Calculated properties

Crystal	Space group	Case	Theory	Result
LuBrI2	P21/m	+0.75% biaxial strain in the (010) plane	rVV10	strain-induced change in total energy 0.233 meV per atom; average in-plane stress (σ_xx + σ_yy)/2 (tensile > 0) 0.196 GPa
CuAu-type InGaP₂	-	+1% uniaxial deformation along [001]	GGA-PBEsol	strain-induced change in total energy 0.522 meV per atom; σ (uniaxial, tension positive) 0.761 GPa
zinc-blende GaSb	F-43m	+1% biaxial strain in the (001) plane	PET-OMat-S (machine-learned potential)	strain-induced change in total energy 1.369 meV per atom; average in-plane stress (σ_xx + σ_yy)/2 (tensile > 0) 0.741 GPa
SrRu₂O₆	P-31m	-3% equibiaxial strain in (0001)	GGA-PBEsol	strain-induced change in total energy 18.16 meV per atom; average in-plane stress (σ_xx + σ_yy)/2 (tensile > 0) -6.872 GPa
Hg₄Zn₂S₃Se₃	P3m1	-2.25% equibiaxial strain in (0001)	BEEF-vdW	strain-induced change in total energy 6.848 meV per atom; average in-plane stress (σ_xx + σ_yy)/2 (tensile > 0) -1.769 GPa
RbCdIrBr₄Cl₂	C2	+3.6% equibiaxial strain in (100)	MACE-MPA-0+D3(BJ) (machine-learned potential)	strain-induced change in total energy 4.089 meV per atom; average in-plane stress (σ_xx + σ_yy)/2 (tensile > 0) 0.566 GPa
chalcostibite copper antimony disulphide	-	-0.8% equibiaxial strain in (001)	WC	strain-induced change in total energy 0.810 meV per atom; average in-plane stress (σ_xx + σ_yy)/2 (tensile > 0) -0.817 GPa
Ni₂CuAl	I4/mmm	-0.5% equibiaxial strain in (001)	PET-OMat-S (machine-learned potential)	strain-induced change in total energy 0.288 meV per atom; average in-plane stress (σ_xx + σ_yy)/2 (tensile > 0) -0.792 GPa
MgZnO2	Pmmn	+1% biaxial strain in the (100) plane	PET-MAD-S 1.6 (machine-learned potential)	strain-induced change in total energy 2.122 meV per atom; average in-plane stress (σ_xx + σ_yy)/2 (tensile > 0) 3.484 GPa
Ag₆AsPS₈	Pm	-0.8% uniaxial deformation along [100]	CHGNet 0.3.0 (machine-learned potential)	strain-induced change in total energy 0.029 meV per atom; σ (uniaxial, tension positive) -0.069 GPa
SnSiO₄	Cmmm	-4.5% biaxial (001) strain at constant perpendicular cell length	GGA-PBEsol	strain-induced change in total energy 78.48 meV per atom; average in-plane stress (σ_xx + σ_yy)/2 (tensile > 0) -31.21 GPa
CaMgO2	Pmmn	+2.4% biaxial strain in the (001) plane, other dimensions held	BLYP	strain-induced change in total energy 11.50 meV per atom; average in-plane stress (σ_xx + σ_yy)/2 (tensile > 0) 6.302 GPa
AlNbO4	Pnc2	+1.6% uniaxial strain along [100]	GGA-PBEsol	strain-induced change in total energy 2.439 meV per atom; σ (uniaxial, tension positive) 4.868 GPa
Hf₂V₃Co	R-3m	under uniaxial strain of +2% in the [11-20] direction, other dimensions fixed	SevenNet-0 (machine-learned potential)	strain-induced change in total energy 3.677 meV per atom; σ (uniaxial, tension positive) 3.661 GPa
ScInGa₂N₄	R-3m	+1.2% equibiaxial strain in (0001)	PET-OMAD-S (machine-learned potential)	strain-induced change in total energy 4.364 meV per atom; average in-plane stress (σ_xx + σ_yy)/2 (tensile > 0) 5.349 GPa
cubic potassium metatantalate	-	-1.5% equibiaxial strain in (110)	PET-MAD-S 1.6 (machine-learned potential)	strain-induced change in total energy 6.833 meV per atom; average in-plane stress (σ_xx + σ_yy)/2 (tensile > 0) -5.877 GPa
Ba₃Sn₂O₇	Cmmm	+2% biaxial (001) strain at constant perpendicular cell length	GGA-PBEsol	strain-induced change in total energy 5.889 meV per atom; average in-plane stress (σ_xx + σ_yy)/2 (tensile > 0) 2.786 GPa
Pb₂SeTe	R-3m	-3% equibiaxial strain in (0001)	optB88-vdW	strain-induced change in total energy 12.35 meV per atom; average in-plane stress (σ_xx + σ_yy)/2 (tensile > 0) -2.006 GPa
silver tetracyanoborate	P-43m	-1% uniaxial deformation along [001]	LDA	strain-induced change in total energy 0.050 meV per atom; σ (uniaxial, tension positive) -0.089 GPa
TeSe₂	C2	-0.75% equibiaxial strain in (010)	rev-vdW-DF2	strain-induced change in total energy 0.667 meV per atom; average in-plane stress (σ_xx + σ_yy)/2 (tensile > 0) -0.504 GPa
Zr₃C₂	P-3m1	-1.5% equibiaxial strain in (11-20)	PET-MAD-S 1.6 (machine-learned potential)	strain-induced change in total energy 5.860 meV per atom; average in-plane stress (σ_xx + σ_yy)/2 (tensile > 0) -3.991 GPa
BaAu2O4	I41/a	+1.2% uniaxial strain along [001]	BEEF-vdW	strain-induced change in total energy 1.002 meV per atom; σ (uniaxial, tension positive) 1.734 GPa
wurtzite-stannite CZSiS	-	+1.5% biaxial (001) strain at constant perpendicular cell length	r²SCAN	strain-induced change in total energy 4.885 meV per atom; average in-plane stress (σ_xx + σ_yy)/2 (tensile > 0) 2.814 GPa
Ag₂Cu₃Al₂	C2/m	under uniaxial strain of -3% in the [001] direction, other dimensions fixed	PET-MAD-S 1.6 (machine-learned potential)	strain-induced change in total energy 7.229 meV per atom; σ (uniaxial, tension positive) -5.724 GPa
zinc-blende cadmium(II) selenide	F-43m	-1.5% uniaxial deformation along [110]	LDA	strain-induced change in total energy 0.917 meV per atom; σ (uniaxial, tension positive) -0.713 GPa
yttrium orthoniobate	I4₁/amd	+3% [100]/[001] shear strain	r²SCAN	strain-induced change in total energy 1.352 meV per atom; tangential stress 0.986 GPa
BaSrCa₂Sb₂O	I4mm	-3.6% equibiaxial strain in (001)	SevenNet-0 (machine-learned potential)	strain-induced change in total energy 16.69 meV per atom; average in-plane stress (σ_xx + σ_yy)/2 (tensile > 0) -2.623 GPa
In3GaSe2S2	R3m	+2% biaxial strain in the (0001) plane	PBEsol+D3	strain-induced change in total energy 5.693 meV per atom; average in-plane stress (σ_xx + σ_yy)/2 (tensile > 0) 1.675 GPa
Ag3TiF7	R3m	-2% uniaxial strain along [11-20]	GGA-PBEsol	strain-induced change in total energy 0.494 meV per atom; σ (uniaxial, tension positive) -0.609 GPa
rock-salt LaO	Fm-3m	-1.5% biaxial strain in the (001) plane	CHGNet 0.3.0 (machine-learned potential)	strain-induced change in total energy 1.586 meV per atom; average in-plane stress (σ_xx + σ_yy)/2 (tensile > 0) -0.997 GPa
Ca₂SSe	P4/mmm	-0.75% equibiaxial strain in (001)	r²SCAN	strain-induced change in total energy 1.371 meV per atom; average in-plane stress (σ_xx + σ_yy)/2 (tensile > 0) -1.102 GPa
Ga₃AlNAs₃	Pm	+0.5% equibiaxial strain in (001)	optB86b-vdW	strain-induced change in total energy 0.464 meV per atom; average in-plane stress (σ_xx + σ_yy)/2 (tensile > 0) 0.836 GPa